the Wannier-Mott model (on r2SCAN's masses and permittivity) gives orthorhombic TlNaS3 (Cmc21, orthorhombic) (remark: by the Wannier-Mott model) a binding energy of the lowest singlet exciton on G0W0's levels of 0.046 eV.